Simulation summary

According to DFT-HSE06, Li2CaThTe4 [P2/m] has a B_0 of 31 GPa.
At the DFT-PBEsol level, Ti2Co3Al [Cmmm] shows a B_0 of 184 GPa.
At the PET-MAD-S 1.6 (machine-learned potential) level, BaPtGa [P-6m2] shows a B_0 of 61 GPa.
According to HISS, SrMg2H6 [P-31m] has a B_0 of 40 GPa.
According to DFT (LDA), Cd2HgS2Te [I-4m2] has a B_0 of 57 GPa.
According to SevenNet-0 (machine-learned potential), Mg2ZnBN3 [P6_3/mmc] has a B_0 of 106 GPa.
According to PET-OMAD-S+D3(BJ) (machine-learned potential), Mg2Al2Se3Te2 [P-3m1] has a B_0 of 41 GPa.
According to PET-MAD-S 1.6 (machine-learned potential), Ti6TaSiC4 [P-6m2] has a B_0 of 175 GPa.
At the DFT-HSE06 level, CaLaPdGa [F-43m] shows a B_0 of 56 GPa.
According to DFT-PBEsol, Ir3Ga2Al [P4/mmm] has a B_0 of 245 GPa.
At the PET-MAD-S 1.6 (machine-learned potential) level, LiAgAl2Te4 [I-4] shows a B_0 of 37 GPa.
At the DFT-HSE06 level, MgNbPt2 [P4/mmm] shows a B_0 of 177 GPa.
According to PET-OMat-S+D3(BJ) (machine-learned potential), YScIn2N4 [R-3m] has a B_0 of 172 GPa.
At the PET-OMat-S (machine-learned potential) level, CaPbTe2 [R-3m] shows a B_0 of 37 GPa.
At the DFT-PBEsol level, Ir3Cu [P4/mmm] shows a B_0 of 309 GPa.
According to DFT-PBEsol, Mo4Cu [I4/m] has a B_0 of 246 GPa.
According to Stillinger-Weber (force field), Cd4Hg2S3Se3 [Cm] has a B_0 of 59 GPa.
According to DFT-HSE06, ordered NiAl0.75In1.25 [P-43m] has a B_0 of 100 GPa.
According to MACE-MPA-0 (machine-learned potential), CdGeO3 [R-3c] has a B_0 of 177 GPa.
According to GAM, RbZnAs [P6_3/mmc] has a B_0 of 25 GPa.
At the PET-OMat-S (machine-learned potential) level, Ga2Al2N3P [Cmm2] shows a B_0 of 136 GPa.
At the PET-OMAD-S (machine-learned potential) level, SrLuCuSe2S [Cmc21] shows a B_0 of 51 GPa.
According to DFT-r2SCAN, ordered InP0.8As0.2 [Imm2] has a B_0 of 66 GPa.
According to DFT-PBEsol, AgHg2ScSe3S [Cm] has a B_0 of 54 GPa.